{"compound": "gaseous W(PF3)4⁻", "system": "doublet, anion of: tetrakis(trifluorophosphine)tungsten", "method": "ωB97X-D3(BJ)", "Hirshfeld charge on W [e]": -0.24, "least positive Hirshfeld charge on one trifluorophosphine ligand [e]": -0.21, "most positive Hirshfeld charge on one trifluorophosphine ligand [e]": -0.17, "Hirshfeld spin density on W": 0.59, "lowest Hirshfeld spin population on one trifluorophosphine ligand": 0.01, "highest Hirshfeld spin population on one trifluorophosphine ligand": 0.20}